Within DFT (PBEsol), a (010)-oriented surface of Pd5Se4 in P21/c, No. 14 (film thickness 4.6 Å) is found to have an E_surf of 0.86 J m⁻².